Calculated properties

formula & space group & theory & mean distance from Ni to its 14 nearest neighbours [Å] \\
\hline
V10NiPt & P-1 & r²SCAN & 2.746 \\